First-principles data

1. gas-phase reaction SiCl3N(CH3)2 → CH3NCH2 + SiHCl3: RPBE//PBE0-D3(BJ) (remark: the same calculation in ωB97M-V missed its lab check on main-group barriers) enthalpy of activation at 298 K for a single step 284.0 kJ mol⁻¹
2. non-crystalline Al2SiO5, reaction Al-O + H2O → Al-OH + H-O of one molecule with one Al-O bond, single site chosen for a low-energy TS and product: bond length 1.7 Å, Al under attack bound to 4 O, departing O bound to 2 Al with a bond angle of 126°: rev-vdW-DF2 on r²SCAN+rVV10 geometries (remark: the same calculation in r2SCAN+rVV10 missed its lab check on reaction energies; a learned potential made the glass; other bonds change too; the search is unsure in glasses with a metal; the attacked bond doesn't fully break) reaction energy ΔE referenced to the isolated molecule and the bare glass, negative if favorable -1.64 eV
3. SiH3(NiPr2) adsorbed on TiN(111), with a full layer of NH in the places of the next N, coverage 1.08 per nm², intact: vdW-DF2 (remark: not checked against measurements; an idealized termination) electronic adsorption energy ΔE_ads, exothermic negative -0.57 eV
4. ZnEt2 adsorbed on fluorinated monoclinic HfO2(001), with 7.6 bridging F per nm², not dissociated, surface concentration 0.95E14 cm-2: r²SCAN+rVV10 (remark: not checked against measurements; one of several forms of this termination; the surface is metastable, as it has a lower form) electronic adsorption energy ΔE_ads, exothermic negative -1.29 eV
5. alpha-alumina, P replacing Al, charge -3, spin 1/2, about C1 symmetry, nucleus: P with 2 O at 1.87 to 1.94 Å, part of the defect and with the most spin: HSE06 (remark: this charge is never the stable one) ∫(ρ↑ − ρ↓) dV over the atom's Voronoi cell 0.577 electrons, l = 0 projected spin population in the atom's PAW sphere 0.010 electrons, p-orbital spin population in the atom's PAW sphere 0.371 electrons, d-projected spin magnetization within the atom's PAW sphere 0.018 electrons
6. zinc-blende GaAs [F-43m], H on As's site, charge +2, H relaxed off the site, no free-carrier scattering: PBEsol (partly with r²SCAN force constants) + T-matrix and Boltzmann transport (remark: the same calculation in r2SCAN missed its lab check on dopants that give free carriers; the defect's scattering is probably a little low; rough, as an atom is too loosely held to be harmonic) phonon thermal conductivity at 300 K and a defect density of 1 × 10¹⁷ cm⁻³ 35.6 W/m·K, κ_ph (T = 300 K, n_def = 1 × 10¹⁸ cm⁻³) 33.2 W/m·K, lattice thermal conductivity κ_l (300 K, 1e19 defects/cm³) 23.6 W/m·K, lattice thermal conductivity (LTC) with 1 × 10^20 defects/cm^3 at T = 300 K 10.7 W/m·K, lattice part of the thermal conductivity at 300 K with 1 × 10²¹ defects per cm³ 3.39 W/m·K
7. conversion of adsorbed ScCl3 and adsorbed AlCl2 into adsorbed AlCl3 and adsorbed ScCl2 on Al/Sc-terminated Al3Sc(111): harmonic transition-state theory on rev-vdW-DF2 (remark: this method missed its lab check on barriers; the barrier may be too low, as DFT didn't follow the whole path) log10 k_fwd (s⁻¹ per site, unit coverages) at 200 °C 3.8, log10 k_fwd (s⁻¹ per site, unit coverages) at 300 °C 5.5, log10 k_fwd (s⁻¹ per site, unit coverages) at 400 °C 6.7, log₁₀(k_−1/s⁻¹), reverse step, per site with θ = 1 for each reacting adsorbate, T = 300 °C 13.1
8. an isolated pair of neutral Zn and Ta atoms, lowest electronic state found, positive if the Ta end is positive: scalar-relativistic r²SCAN dipole moment at a separation of 0.8 Å 3.76 D, dipole moment at a separation of 0.9 Å 1.86 D, dipole moment at a separation of 1 Å 2.17 D, dipole moment at a separation of 1.1 Å 2.34 D, dipole moment at a separation of 1.2 Å 2.40 D, dipole moment at a separation of 1.3 Å 2.40 D
9. elementary step SiH2OCH(CH2N(CH3)2)(CH3)* → SiHOCH(CH2N(CH3)2)(CH3)* + H* on NiSi(111) with mixed Ni/Si termination: optB88-vdW//rev-vdW-DF2 (remark: the same calculation in rev-vdW-DF2 missed its lab check; the barrier may be too low, as DFT didn't follow the whole path) energy barrier for the surface reaction from the adsorbed initial state 0.36 eV
10. oxygen interstitial in melt-quenched amorphous InGaZnO4 (270 K/ps), at a site where it rests at charge 0 as a peroxide ion, with O bonded to Ga at 2.05 Å, and O bonded to Zn at 1.98 Å, In at 2.28 Å, In at 2.29 Å, Fermi level at the conduction band minimum, against ½O2: DD-PBE0 (remark: a learned potential made the glass; not checked against measurements, and a related check on crystals missed; a single hole may be bound too weakly; one site in one model; includes a lasting rearrangement of the glass; a lower form of another sort isn't counted) energy of formation for charge state -1 0.07 eV
11. O-vacancy defect near the interface of an amorphous HfO2 film on amorphous InGa3Zn2O8, 0.1 Å from interface 2 in a-HfO2, coordinated by 2 Hf, 1 In and 1 Zn: HISS (remark: one site in one model; shallow levels aren't counted; the defect moves or rebonds away from this site; a lower structure may be missing) charge state stable throughout the band gap of amorphous InGa3Zn2O8 2 e
12. zinc-blende SiGe [F-43m], interstitial B, an ordered alloy, net spin 0 μB at charge +1 and 1 μB at charge 0, in a metastable form at charge +1: HISS (remark: one charge is never the lowest (negative U); such values missed their lab check) emission FWHM at 0 K for hole capture in charge state 0 0.15 eV
13. gaseous ZrCl3(NCMe), name: (acetonitrile)trichlorozirconium: ωB97M-V//ωB97X-D3(BJ) (remark: not checked against measurements) adiabatic EA 1.72 eV
14. atomic Cl adsorbed on fluorinated bixbyite In2O3(111), with 3.4 bridging F per nm², areal density of adsorbates: 0.56 nm⁻²: r²SCAN+rVV10 (remark: the gap nearly closes, so it's sensitive to the cell and method) surface distortion energy 1.31 eV, adsorbate-slab interaction energy, excluding deformation energies -2.74 eV, nonlocal vdW term of the adsorption energy -0.17 eV, zero-point energy change upon adsorption (ΔZPE) 0.03 eV, highest adsorbate harmonic frequency 202 1/cm
15. Co [Fm-3m], free-standing 1 nm thick (111) film, 5 atomic layers, 300 K, current along [1-21]: RPBE on rescaled PBEsol geometries (remark: not checked against measurements; a lower magnetic state may have been missed) ballistic conductance normalised to width 16.3 G₀/nm, area-specific ballistic conductance G_bal/A 1.24 ×10¹⁵ S/m², conductance per unit cross section relative to bulk in the ballistic limit 0.775, conductivity relative to bulk at the same constant relaxation time 0.804, percentage of ballistic conductance carried by majority-spin electrons 40 %
16. RuCl4 adsorbed on Al-terminated RuAl(100): optB88-vdW//rev-vdW-DF2 (remark: the same calculation in rev-vdW-DF2 missed its lab check) adsorbate binding energy (negative = attractive) -6.94 eV, formation energy referenced to solid Ru and gas-phase HCl and H2 -5.31 eV
17. TiCl4 adsorbed on bare monoclinic WO3(001), coverage 0.92 per nm², intact: ωB97M-V//r²SCAN+rVV10 (remark: not checked against measurements) electronic adsorption energy ΔE_ads, exothermic negative -1.06 eV
18. atomic Cl adsorbed on chlorinated rutile TiO2(110), with 2.6 terminal Cl and 2.6 bridging Cl per nm², areal density of adsorbates: 0.87 nm⁻²: r²SCAN+rVV10 (remark: a bond of the surface opens) length of the shortest adsorbate-to-surface Cl-Ti bond 2.39 Å
19. amorphous In-Ga-Zn-O (In:Ga:Zn = 10:1:1), O atom (bonded to 3 In and 1 Zn; 2.45 Å from the defect) at an O vacancy (charge +2; the missing O was bonded to 3 In and 1 Zn; nearest metals Zn at 2.3 Å, In at 2.3 Å, In at 2.4 Å, In at 2.7 Å and Zn at 3.1 Å): r2SCAN (remark: not checked against measurements; a learned potential made the glass; without the cell's charged background, about 0.2 eV higher per unit of positive charge; with the core hole its sign may differ) initial-state O 1s core-level shift (CLS) from the mean O binding energy in the defect-free film 0.93 eV, defect-induced initial-state shift in the O 1s binding energy of the same atom 0.57 eV
20. amorphous SiO2 with 4.1 OH/nm², 2,2,6,6-tetramethyl-3,5-heptanedione (enol) adsorbed, slab cell with a surface area of 1.45 nm²: HSE06-D3(BJ)//r²SCAN+rVV10 (remark: not checked against measurements; one patch of a glass that a learned potential made; the slab has a lower form) ΔE_ads for the molecularly adsorbed state (negative = stable) -1.34 eV
21. the transition state of the gas-phase reaction WF6 + Si(NH2)(OSiH3)3 → W(NHSi(OSiH3)3)F5 + HF, singlet path; second reactant: a molecular model of an amino group on oxide; surface modeled: silicon oxynitride: ωB97X-D3(BJ) magnitude of the imaginary vibrational frequency 158 1/cm, net Hirshfeld charge on the first reactant moiety -0.04 e
22. gaseous Ni(PF3)4: PBE0-D3(BJ) electric dipole moment 0.00 D, HOMO energy -8.18 eV, calculated H-L gap 7.06 eV, vibrational zero-point energy 112.4 kJ mol⁻¹, standard absolute entropy, 298 K 630 J/(mol K)
23. Y2Ni12P7 [No. 174], crystal structure from r2SCAN: r²SCAN with spin–orbit coupling + Boltzmann transport with a constant mean free path (remark: the same calculation in r2SCAN missed its lab check; so anisotropic that a polycrystal's value can lie far from the mean) low-field Hall coefficient R_0 for H ∥ a at T = 295 K 2.15 ×10⁻¹⁰ m³/C, ordinary part of the weak-field Hall coefficient at 295 K for H//c (R_H < 0 if electron-like) 10.0 ×10⁻¹⁰ m³/C, ordinary R_H at 295 K (low-field limit, directional average, negative if electron-like) 4.78 ×10⁻¹⁰ m³/C
24. BF2 adsorbed on Rh(111): r²SCAN+rVV10//rev-vdW-DF2 (remark: the same calculation in rev-vdW-DF2 missed its lab check; the slab's lower magnetic state isn't used) ΔE_f (vs. HF(g), BH3(g), H2(g)) -3.76 eV